layered LiMoO2 (R-3m, no. 166), (10-10) surface, thickness t = 4.8 Å
functional: r²SCAN
surface formation energy: 1.5 J/m²

SrRh2Bi2 (P21/m, no. 11), (010) surface, thickness t = 4.7 Å
functional: PET-OMAD-S (machine-learned potential)
surface formation energy: 0.6 J/m²

Mg3Au2In (P4/mmm, no. 123), (101) surface, thickness t = 9.4 Å
functional: r²SCAN
surface formation energy: 1.0 J/m²

WPd3 (I4/mmm, no. 139), (100) surface, thickness t = 7.7 Å
functional: PBEsol
surface formation energy: 2.4 J/m²

TiTaNbRu3 (P4mm, no. 99), (110) surface, thickness t = 8.6 Å
functional: PET-MAD-S 1.6 (machine-learned potential)
surface formation energy: 2.4 J/m²

Rh5CuAl4 (P4/mmm, no. 123), (110) surface, thickness t = 6.3 Å
functional: HISS
remark: doubtful: it includes the strain energy of another functional's geometry
surface formation energy: 2.3 J/m²

Ga2Ti2O7 (P21/c, no. 14), (010) surface, thickness t = 9.8 Å
functional: MACE-MPA-0 (machine-learned potential)
surface formation energy: 0.7 J/m²

Ag5Cu (P4/mmm, no. 123), (110) surface, thickness t = 8.1 Å
functional: SOGGA
remark: doubtful: it includes the strain energy of another functional's geometry
surface formation energy: 1.3 J/m²

Zr8CN2 (C2/m, no. 12), (010) surface, thickness t = 3.8 Å
functional: r²SCAN+D3(BJ)
surface formation energy: 2.2 J/m²

pyrite-type PtN2, (001) surface, thickness t = 7.2 Å
functional: PET-MAD-S 1.6 (machine-learned potential)
surface formation energy: -0.2 J/m²

Y3Pd2Zn (P-3m1, no. 164), (10-10) surface, thickness t = 12.8 Å
functional: AM05
remark: doubtful: it includes the strain energy of another functional's geometry
surface formation energy: 1.4 J/m²

Sc3Se2S2 (C2/m), (110) surface, 7.0 Å film
functional: rev-vdW-DF2
remark: doubtful: it includes the strain energy of another functional's geometry
surface formation energy: 1.0 J/m²

UMn4P2 (P42/mnm, no. 136), (100) surface, thickness t = 10.4 Å
functional: LDA
remark: doubtful: the cells may be in different spin or electronic states, so their differences needn't come from the stated change
surface formation energy: 3.0 J/m²

Cu8Al3 (C2/m, no. 12), (100) surface, thickness t = 8.0 Å
functional: PBEsol
surface formation energy: 2.0 J/m²

ScSbO4 (P21/c, no. 14), (001) surface, thickness t = 10.5 Å
functional: PBEsol
surface formation energy: 1.4 J/m²

FePt4Pd (P4/mmm, no. 123), (110) surface, thickness t = 3.9 Å
functional: MACE-MPA-0 (machine-learned potential)
surface formation energy: 1.9 J/m²